First-principles data

When Tl2SrPuSe4 [P2/m] is calculated with r2SCAN+rVV10, the mean Bader effective charge Q<sub>B</sub> of Tl is 0.56 e, the mean Bader effective charge Q<sub>B</sub> of Sr is 1.48 e, the mean Bader effective charge Q<sub>B</sub> of Pu is 1.81 e and the mean Bader effective charge Q<sub>B</sub> of Se is -1.10 e.
When CsGaBP2O8(OH) [P21/c] is calculated with r2SCAN meta-GGA, the mean Bader effective charge Q<sub>B</sub> of Cs is 0.92 e, the mean Bader effective charge Q<sub>B</sub> of Ga is 2.14 e, the mean Bader effective charge Q<sub>B</sub> of H is 0.59 e, the mean Bader effective charge Q<sub>B</sub> of B is 2.45 e, the mean Bader effective charge Q<sub>B</sub> of P is 3.90 e and the mean Bader effective charge Q<sub>B</sub> of O is -1.54 e.